Computed values

Crystal, Symmetry, System, Theory, Remark, Harmonic wavenumber [cm^-1]
IGZO, "P2/m, #10", "Zn vacancy neighboring a Si-on-Ga substitution (VZn–SiGa), Ga and Zn ordered in rows, charge -1, C1 symmetry, local vibrational mode: the highest of 4, mainly a stretch of O-Si", HSE06 at r2SCAN's lattice, "its lab check passed, but had no case like this", 959